DFT results

When CsAgSnCl₆ (No. 149) is calculated with HSEsol, the calculated band-gap energy is 3.13 eV. We ran hybrid DFT (HSE06) on a neutral Si vacancy (site 2 of 2) in MoSi3C4 (Pmm2) (32-atom cell, from the pure elements) (remark: doubtful: it includes the strain energy of another functional's geometry) and found that its formation energy is 6.11 eV. We ran LAK on SnGe₂STe₂ (No. 156) and found that its calculated maximum gap around the Fermi energy is 0.672 eV and its calculated ε(lowest unoccupied) − ε(highest occupied) is 0.672 eV. We ran DFT (r2SCAN) on TiTaMo₃ (No. 42) and found that its formation energy per atom is -0.07 eV per atom. When the Vac_S (q = 0) defect (site 1 of 2) in Sc₄AsS₃ (No. 139) (simulation box of 32 atoms) is calculated with DFT-PBEsol, the near-Fermi-level density of states (DOS, window half-width ≈ 0.4 eV) is 0.484 states/eV per atom. We ran PBEsol+DMFT on Ba3Fe2PbO9 (P-3m1) and found that its maximum long-time d-shell magnetic moment in the paramagnetic phase is 3.812 μB and its largest equal-time local magnetic moment of any d shell is 3.966 μB. When the P_N defect (next to 2 Al and 2 Sc) in Sc₅Al₃N₈ (No. 81) (1 of 16 replaced) is calculated with DFT-PBEsol, the calculated maximum gap around the Fermi energy is 1.973 eV and the calculated ε(lowest unoccupied) − ε(highest occupied) is 1.973 eV. When the (100) surface plane of Pd₂CuIn (No. 139) (thickness t = 4.1 Å) is calculated with hybrid DFT (HSE06), the calculated band-gap energy is 0.00 eV. We ran DFT (r2SCAN) on a neutral Mo vacancy in NbMoN (P4/nmm) (24-atom cell, from the pure elements) and found that its formation energy is 3.39 eV. When La₃RhPt₂Sn₃ (No. 157) is calculated with HISS, the near-Fermi-level density of states (DOS, window half-width ≈ 0.4 eV) is 0.278 states/eV per atom. When the Ru_Ir defect in La₅Ir₂O₁₂ (No. 12) (1 of 4 replaced) is calculated with DFT-PBEsol, the near-Fermi-level density of states (DOS, window half-width ≈ 0.4 eV) is 0.325 states/eV per atom, the spin polarization near E_F is 5.98 %, the cell spin magnetic moment is 0.389 μB and the largest atomic spin magnetic moment is 0.701 μB. When a 2D form of GeRhTe₃ (No. 148) (3 layers thick) is calculated with rVV10, the ionization energy is 4.89 eV. We ran hybrid DFT (HSE06) on Li4CaSc3 (Cmmm) and found that its formation energy per atom is 0.21 eV per atom. We ran DFT (LDA) on the Br_O defect (5-fold site) in Sr2PbO4-type cadmium stannate (6.25% Br doping) and found that its calculated ε(lowest unoccupied) − ε(highest occupied) is 0.000 eV. We ran PET-MAD-S 1.6 (machine-learned potential) on MgZrRh (No. 62) (remark: without LO-TO splitting) and found that its highest phonon wavenumber at q = 0 (without LO–TO splitting) is 367 cm^-1. We ran HSEsol on the (100) surface plane of ScCuSSe (No. 12) (thickness t = 12.4 Å) and found that its calculated band-gap energy is 1.65 eV. When the Mg_Al (q = 0) defect (8-fold site) in SrMgInAl₂ (No. 44) (simulation box of 25 atoms) is calculated with hybrid DFT (HSE06), the near-Fermi-level density of states (DOS, window half-width ≈ 0.4 eV) is 0.248 states/eV per atom. When the Ruᵢ (q = 0) defect in RuNiAl₁₂ (No. 38) (relative to the pure elements, supercell of 28 atoms) is calculated with LAK (remark: doubtful: it includes the strain energy of another functional's geometry), the formation energy is -0.38 eV. When the (001) surface plane of Pt₂AuAg₈ (No. 12) (thickness t = 12.2 Å) is calculated with optB88-vdW, the near-Fermi-level density of states (DOS, window half-width ≈ 0.2 eV) is 0.327 states/eV per atom. When a neutral Cu vacancy (site 2 of 4) in Pt2AuCu9 (P4/mmm) (48-atom cell) is calculated with DFT-PBEsol, the near-Fermi-level density of states (DOS, window half-width ≈ 0.4 eV) is 0.375 states/eV per atom. When a film, in (100) orientation, of Fe₄Pd₄Ni₅ (~9 Å thick, indexed on the ordered crystal's axes) is calculated with DFT-PBEsol, the a is 3.613 Å, the b lattice parameter is 9.350 Å, the mean distance to the closest neighbouring atom is 2.437 Å and the thickness d from the bottommost to the topmost atom is 8.418 Å. When SnSeO₅ (No. 15) is calculated with PBEsol+D3(BJ) (remark: doubtful: it includes the strain energy of another functional's geometry), the formation energy per atom is -1.02 eV per atom. When the (001) surface plane of LiRuO₃ (No. 11) (thickness t = 7.1 Å) is calculated with hybrid DFT (HSE06) (remark: doubtful), the work function is 6.31 eV. When the Au_Pt defect (next to 3 Ge, 5 Pt and 2 Si) in Pt₆Ge₃Si (No. 12) (1 of 18 replaced) is calculated with hybrid DFT (HSE06) (remark: doubtful: it includes the strain energy of another functional's geometry), the substitutional energy is 1.19 eV.